Simulation summary

crystal & symmetry & system & functional & result \\
\hline
LiScSiO4 & Cmcm & - & HSE06 & calculated band gap 5.20 eV \\
LiNOTh & #156 & - & r²SCAN & volume 15.7 Å³/atom \\
MgCuP & P213 & no spin & r²SCAN & volume 16.7 Å³/atom \\
Mn$_2$P$_2$Rb & #139 & - & r²SCAN & volume 22.4 Å³/atom \\
B$_2$Rh$_5$Sc$_2$Si & #127 & - & r²SCAN & net magnetic moment 0.00 μB/atom \\
B$_2$GeNb$_4$V & #140 & - & r²SCAN & formation energy -0.70 eV/atom \\
Cs$_2$HgPb & #63 & - & r2SCAN+rVV10 & calculated band gap 0.52 eV \\
VOF & Pca21 & - & r²SCAN & volume 10.7 Å³/atom \\